Formula & System & Theory & Cell parameter a [angstrom] & b lattice parameter [angstrom] & c [angstrom] & Mass per unit volume [g cm⁻³] & Average nearest-neighbor distance [angstrom] & Shortest center-to-vertex distance in the Si coordination polyhedron [angstrom] & measured \\
\hline
magnesium metasilicate post-perovskite & -1.2% strain applied along the [100] axis & HSE06 & 2.647 & 9.088 & 6.654 & 4.166 & 1.836 & 1.789 & unstrained MgSiO3 (phase not stated): density = 3.192 g/cm³ (298 K, monoclinic crystals) \\